Calculations on one triplet O2 molecule in amorphous MgSiO3 (at one cell's bottleneck, in a ring of 2 Mg, 4 Si and 6 O atoms, centred 1.97 Å from the nearest atom of the undisturbed glass, closest contact O to O 2.25 Å) with r²SCAN on r²SCAN+rVV10 geometries (remark: not checked against measurements; a learned potential made the glass; bonds of the glass change; the search can miss sites where the gas takes an electron or reacts; a lower path may be missing) yield a permeation activation energy EP (maximum along the most favorable pathway through the glass, measured from the free gas) of 2.91 eV and a diffusion barrier (highest point on the lowest-barrier path through the glass, relative to the lowest-energy site) of 2.34 eV.
With LAK on r²SCAN geometries, we obtain for an O atom (bonded to 3 Ga; 3.33 Å from the defect) at an O vacancy (charge +2; the missing O was bonded to 3 Ga; nearest metals Ga at 1.6 Å, Ga at 2.1 Å, Ga at 2.2 Å, Ga at 3.1 Å and Ga at 3.3 Å) in a-Ga2O3 (remark: such values missed their lab check; a learned potential made the glass; includes a lasting rearrangement of the glass) a nuclear quadrupole coupling constant C_Q of ¹⁷O of 5.76 MHz.
Calculations on Si on C's site next to interstitial F in 4H-SiC (P63mc) (on the quasi-cubic site of C, net spin 1 μB at charge +2 and 0 μB at charge +1, in a metastable form at charge +2) with r²SCAN + one-dimensional multiphonon theory with HSE06 coupling (remark: one charge is never the lowest (negative U); one charge would lose its carrier to a band; such values missed their lab check badly, and real capture can be far faster) yield a σp(T = 300 K) for direct multiphonon capture of a hole at a defect of charge +1 of 2e-20 cm².
Calculations on NH3(ads) → NH2(ads) + H(ads) on Mo(321) at a PhEt precoverage of 1.2 nm⁻² (1.67 nm² cell, PhEt: ethylbenzene) with harmonic transition-state theory on optB88-vdW//rev-vdW-DF2 (remark: the same calculation in rev-vdW-DF2 missed its lab check on clean surfaces' barriers) yield a log10 of the rate constant of the forward reaction in s⁻¹ at 200 °C of 7.2, a log10 of the rate constant of the forward reaction in s⁻¹ at 300 °C of 8.0, a log10 of the rate constant of the forward reaction in s⁻¹ at 400 °C of 8.5 and a 300 °C reverse rate constant per site at unit coverages, log10(k/s⁻¹) of -4.7.
With HSE06, we obtain for the fluorine-vacancy pair (F(O)–v(In)) in bixbyite indium oxide (Ia-3, no. 206) (indium site having 6 oxygen neighbours, mean distance 2.19 Å, excess of spin-up over spin-down worth 1 μB at charge +1 and 0 μB at charge 0) (remark: one charge is never the lowest (negative U); a lower electronic state was found; the host also self-traps holes; such barriers missed their lab check, and real ones can be far lower) a Marcus hole-capture barrier, q = 0 of 0.03 eV.
With RPBE on rescaled r²SCAN geometries, we obtain for the H_i-N_i defect pair in ruthenium (P63/mmc, no. 194) (96-site cell, pair separation 2.75 Å, 2 common host neighbours, H with 6 and N with 6 Ru neighbours) (remark: not checked against measurements) a binding energy Eb (positive values indicate an attractive interaction) of -0.078 eV.
Calculations on one impact of a neutral 50 eV Ar atom on α-quartz SiO2(0001) with 9.7 geminal silanols per nm², after 6.3 exchanges per nm² of OH for F (incident along the normal, on a line that passes 0.42 Å from F at the top and 1.70 Å from H 0.1 Å below the top, slab at 0 K, at the moment of the greatest force on the projectile) with RPBE on r²SCAN geometries (remark: not checked against measurements; one trajectory, not a mean) yield a potential energy relative to the slab at rest and the projectile at infinity of 18.06 eV.
With r²SCAN+rVV10, we obtain for the reaction Zr-O + NH3 → Zr-NH2 + H-O of one molecule with one Zr-O bond in Zr2Al2O7 (amorphous) (at one 2.17 Å bond picked for a low transition state, with the attacked Zr bonded to 7 O, and the leaving O to 1 Al and 2 Zr at angles of 99° and 138° to the bond, before the molecule comes) (remark: a learned potential made the glass) a q_Bader(attacked Zr) of 2.66 e and a Bader charge of the leaving oxygen of -1.44 e.
Calculations on the aqueous [Fe(C7H6N2)(H2O)5]³⁺ ion (octahedral, sextet, ligand bound by 1 ring N, protonated at ring N; ligand, in any protonation state: benzimidazole) with B3LYP-D4/C-PCM with no outer waters yield an internuclear distance between the most positively charged H and the O bonded to it of 0.973 Å, a zero-point energy of 642.7 kJ/mol and a CN(Fe) of 6.
With r2SCAN, we obtain for a Zn atom (bonded to 4 O; 3.19 Å from the defect) at interstitial H (charge -1; as H on metal; nearest metals Zn at 1.8 Å, In at 2.0 Å, Zn at 2.8 Å, Zn at 3.0 Å and In at 3.0 Å) in amorphous indium-zinc oxide (1:2 In:Zn) (remark: such values missed their lab check; a learned potential made the glass; usually not the lowest form at this charge) a ⁶⁷Zn NQCC (C_Q) of 18.5 MHz and a η (EFG) of 0.33.
Calculations on FE Hf0.5Zr0.5O2(001) (Pca2_1) between Si-terminated CoSi2(001) plates with no voltage across them (8 cation planes thick, ordered alloy, fluorite-type CoSi2 strained to fit the film, abrupt single-domain model, polarization counted from cubic fluorite, with 1/2 F added for each outermost cation at its top interface, polarized away from the top interface) with RPBE on r²SCAN+rVV10 geometries (remark: not checked against measurements; the electrode is strained by up to 5.1%; an electrode reconstructed) yield a top-contact Schottky barrier for electrons minus that of the stoichiometric contact of -0.01 eV.
Calculations on the reaction Sc(Me2amd)* + F* + H(Me2amd)(g) → Sc(Me2amd)2* + HF(g) (Me2amd = N,N'-dimethylacetamidinate) at a top Sc atom (originally bonded to 6 F) on six-coordinated surface site of ScF3(100) (simulation cell with a 1.62 nm² cross-section parallel to the surface) with RPBE//r²SCAN+rVV10 (remark: not checked against measurements; a state may be metastable) yield a ΔE_uptake of the ligand of 2.39 eV.
Calculations on an F atom (bonded to Ti, and to Hf of the surface; one of 2 alike) of intact adsorbed TiF4 on HfO2(-111) (monoclinic, hydroxylated, 2.3 terminal OH nm⁻² + 2.3 bridging OH nm⁻²) (adsorbed at an areal density of 0.76/nm²) with r²SCAN on r²SCAN+rVV10 geometries yield a F Bader charge (ground state) of -0.70 e, a QTAIM charge of F in the presence of the core hole, including the hole's charge of 0.01 e and an extra electrons in the adsorbate's Bader volumes with the core hole relative to the ground state (overestimate of charge transfer) of 0.23.
With HISS, we obtain for a regular Hf-O bond near the interface of amorphous HfO2 on monolayer MoS2 (2.1 Å into the amorphous HfO2 from interface 1, total charge 0, reaction: Hf-O + HF → Hf-F + H-O) (remark: one path at one site in one model; a doubtful saddle; no saddle lies above both ends; not checked against measurements) an energy of the transition state with respect to the neutral site plus free HF of 0.49 eV.
Calculations on the recoil ejection of CuCl from the surface of Cu(100), with half a layer of Cl in fourfold hollows (c(2×2)) (kick along the outward normal to the group CuCl as a whole with ligands that it shared with its neighbours, which has 8 Cu-Cu, 1 Cu-Cl and 3 Cl-Cu bonds to the surface and whose Cu lies 1.66 Å below the highest atom, 1.01 nm² cell at 0 K) with r2SCAN yield a mean length of the Cu-Cu bonds anchoring it to the surface, before the kick of 2.53 Å, a length of the Cu-Cl bond anchoring it to the surface prior to recoil of 2.44 Å, a mean length of its Cl-Cu bonds to the surface before the kick of 2.44 Å, a r(Cu–Cl) within the group, before the kick of 2.44 Å, an initial net Bader charge of the group of -0.28 e and a q(Cu) of the kicked atom (Bader partitioning, before recoil) of 0.25 e.
With r²SCAN+rVV10//rev-vdW-DF2, we obtain for the surface reaction SiHCl3* → SiHCl2* + Cl* on nickel-terminated δ-Ni2Si(100) (axes b < a < c) precovered with 13.4 silicon atoms/nm² (1.05 nm² of surface per periodic cell) (remark: the same calculation in rev-vdW-DF2 missed its lab check on clean surfaces' barriers; it binds differently on the clean surface) a transition-state energy relative to that on the clean surface, both referenced to the gas phase of 1.57 eV.